DFT results

Task: estimate the PBE+SOC result for an isolated sheet of SnSb2Te4.
Answer: CBM depth below vacuum 4.46 eV

Task: estimate the GGA-PBE result for an isolated sheet of Sb2S3.
Answer: CBM depth below vacuum 4.29 eV

Q: What does GGA-PBE give for an isolated sheet of Cr2I2ClBr3 (+0.5% biaxial strain in its plane) (remark: doubtful)?
A: The CBM depth below vacuum is 4.92 eV.

Task: estimate the GGA-PBE result for an isolated sheet of Mo3WS8.
Answer: CBM depth below vacuum 4.18 eV